[HSE06] MgZrNi2Bi2 in No. 122, (001)-oriented surface, terminated by half a plane of Ni over MgZrBi2, from the bulk band edges: IP = 3.70 eV
[PBE0] monoclinic gallium oxide, sulfur at the oxygen position neighboring interstitial oxygen (S_O–O_i) (remark: S_O–O_i(+2) has rearranged away from the named sites): (0/+2) CTL above the VBM = 2.61 eV
[r2SCAN] lakargiite (calcium zirconate), (010)-oriented surface, terminated by O over Zr, from the bulk band edges: electron affinity = 1.74 eV
[HSE06] KPrSiS4 in P21, (10-1) surface, ending in Pr over S, from the bulk band edges (remark: 4f levels left out): IP = 5.66 eV